According to G₀W₀@r2SCAN + r2SCAN+rVV10 relaxation energies, carbon in an interstitial position in 2H-molybdenum diselenide (remark: not converged with the cell's size; a lower state may be missing; a charge may not be stable; not checked against measurements) has a transition level above valence band (+1/0) of -0.02 eV. At the r²SCAN level, an ordered alloy with Sc on 1 of 4 Ga sites in GaN (P63mc) (wurtzite structure, neutral Ga3ScN4 cell of symmetry P3m1, Sc fills whole (0001) planes, in shear on (10-10) along [-12-10], other stresses relaxed) (remark: a metastable form, as the cell has a lower one with no load) shows a strain energy (at 21% shear strain) of 132.8 meV/atom, a strain energy (at 23.1% shear strain) of 154.7 meV/atom, a strain energy (at 24.5% shear strain) of 169.3 meV/atom, a strain energy (at 26.2% shear strain) of 187.3 meV/atom and a strain energy (at 28% shear strain) of 204.9 meV/atom. At the r²SCAN level, Si on Al's site next to interstitial H in alpha-Al2O3 (R-3c) (net spin 0 μB at charge +2 and 1 μB at charge +1) (remark: it has rearranged away from the named sites; one charge is never the lowest (negative U); the pair isn't bound at some charges) shows a mass-weighted displacement ΔQ between the charge states (+2/+1) of 2.18 amu^½ Å and a largest displacement of an atom between the charge states (+2/+1) of 1.02 Å. According to r2SCAN ΔSCF on r2SCAN+rVV10 geometries, a C atom (in C2H3O; bonded to 3 H and C) of reacted acetic acid (split into C2H3O (on Ta), O (on Ta) and H (on Ta)) on bare θ-TaN(0001), ending in Ta (θ = 1.12 nm⁻²) (remark: its lab check passed, but had no case like this; the surface is metastable, as it has a lower form; other products may be lower) has a core-level C 1s binding energy (from the Fermi level, calibrated to one measured line) of 284.71 eV. According to r2SCAN-D4/SMD//B3LYP-D4, the Si-Si cleavage reaction between F⁻(aq) and the Si(SiH3)F2-SiH3 cluster model of silicon (extra explicit waters: 6, etchant: 1 M, mechanism: associative) (remark: this method missed its lab check) has a Gibbs energy of the third intermediate relative to the separated reactants (with the bond broken and a new group on the center, 25 °C) of 18.1 kJ/mol, a Gibbs energy of the fourth transition state relative to the separated reactants (2 H transfers, 25 °C) of 10.1 kJ/mol and a Gibbs energy of the product complex relative to the separated reactants (25 °C) of -127.0 kJ/mol. According to r²SCAN, an In atom (bonded to 6 O; 2.59 Å from the defect) at an O vacancy holding two H (charge +2; as one H on metal and a hydroxyl; the missing O was bonded to 4 In; nearest metals In at 2.1 Å, In at 2.2 Å, In at 2.5 Å, In at 2.6 Å and Ga at 3.6 Å) in amorphous indium-gallium oxide (2:1 In:Ga) (remark: such values missed their lab check, which had only other elements; a learned potential made the glass) has a quadrupole coupling C_Q of ¹¹⁵In of -245 MHz and a field-gradient asymmetry η of 0.71. According to r2SCAN with half a core hole, an O atom (of a hydroxyl; neighbours Ga at 1.88 Å (which has 4 O), Zn at 2.17 Å (4 O); H at 0.972 Å; 0.97 Å from the defect) at interstitial H (charge +1; as a hydroxyl; nearest metals Ga at 2.4 Å, Zn at 2.7 Å, Zn at 2.9 Å, Zn at 2.9 Å and Ga at 3.1 Å) in amorphous InGaZnO4 of low density (5.24 g/cm³) (1 eV broadening, energy scale calibrated to ZnO's measured peak) (remark: not checked against measurements; a learned potential made the glass) has a peak cross-section of the O K-edge absorption (the only peak) of 1.45 Mb. At the r2SCAN+rVV10 level, one NH3 molecule in x = 1.75 composition of a-SiOₓ modeled by Si40O70 (at one cell's bottleneck, in a ring of 7 Si and 6 O atoms, centred 2.39 Å from the nearest atom of the undisturbed glass, closest contact H to O 2.02 Å, at the transition state) (remark: the glass is a bond-switching model) shows a harmonic wavenumber of the guest with the glass held still (highest mode) of 3660 cm-1, a harmonic wavenumber of the guest with the glass held still (2nd highest mode) of 3580 cm-1, a harmonic wavenumber of the guest with the glass held still (3rd highest mode) of 3470 cm-1, a harmonic wavenumber of the guest with the glass held still (4th highest mode) of 1660 cm-1, a harmonic wavenumber of the guest with the glass held still (5th highest mode) of 1640 cm-1 and a harmonic wavenumber of the guest with the glass held still (6th highest mode) of 1160 cm-1. According to rev-vdW-DF2, the band of the Mo-Cl stretch of Cl bonded to Mo (mixed with the skeletal bend at Mo bonded to Cl, two O and S; one mode per cell) at the reacting site after the step S-H* + MoO2Cl2 → S-MoO2Cl* + HCl on zinc-blende ZnS(110), with one H2S for each top Zn, a third of them split into SH and H (1.2 nm² cell) (remark: the product may have lower forms) has a mean length of the stretching bonds of 2.275 Å. According to PBEsol on HSE06 geometries, a rhodium substitutional on hafnium in monoclinic hafnia (charge +2, spin 3/2, about C1 symmetry, nucleus: Rh with 6 O at 1.85 to 2.13 Å, part of the defect and with the most spin) (remark: transition-metal guests' couplings missed their lab check; a lower, rearranged state exists; the orbital term is left out, and may be large) has an isotropic ¹⁰³Rh hyperfine coupling a of 17.3 MHz and an axial ¹⁰³Rh hyperfine coupling b (A∥ = a + 2b) of -3.95 MHz. According to r²SCAN, C on N's site at the perfect basal screw dislocation in AlN (P63mc) (Burgers vector 1/3⟨11-20⟩, line along ⟨11-20⟩, core structure: shuffle set, in the middle of a six-membered ring, one defect per 12.4 Å of line) (remark: this method missed its lab check in Si) has a binding energy to the dislocation (positive if they attract, Fermi level 0.28 eV above the valence band) of 3.04 eV and a binding energy to the dislocation (positive if they attract, Fermi level 4.6 eV above the valence band) of 0.75 eV. At the transition-state theory on rev-vdW-DF2//r2SCAN+rVV10 level, the ligand transfer F* + B(CH3)3 → CH3* + BF(CH3)2, which hands CH3 to a top Zr atom (originally bonded to 6 F) on β-ZrF4(100) (1.54 nm² cell) (remark: r2SCAN+rVV10 missed its lab check on barriers; a lower path may exist; the products lie above the transition state) shows a log10 of the rate of crossing the barrier in s⁻¹ (from the gas at 1 Torr, per free site, 150 °C) of -5.8, a log10 of the rate of crossing the barrier in s⁻¹ (from the gas at 1 Torr, per free site, 250 °C) of -4.8, a log10 of the rate of crossing the barrier in s⁻¹ (from the gas at 1 Torr, per free site, 350 °C) of -4.1, a log10 of the rate constant of crossing the barrier in s⁻¹ (from the adsorbed state, 150 °C) of 3.9, a log10 of the rate constant of crossing the barrier in s⁻¹ (from the adsorbed state, 250 °C) of 5.1 and a log10 of the rate constant of crossing the barrier in s⁻¹ (from the adsorbed state, 350 °C) of 6.0.